First-principles data

Crystal; Symmetry; Method; Result
Co16Ni13; I-43m; r2SCAN; "logarithmic derivative of the magnetic moment with respect to volume 0.61; bulk modulus 209 GPa"
BiMg16La2; R3m; r2SCAN; "closest Mg–Mg contact distance 2.94 angstrom; shortest Mg–Bi bond length 3.00 angstrom; shortest La–Bi bond length 3.45 angstrom; shortest La–Mg bond length 3.59 angstrom"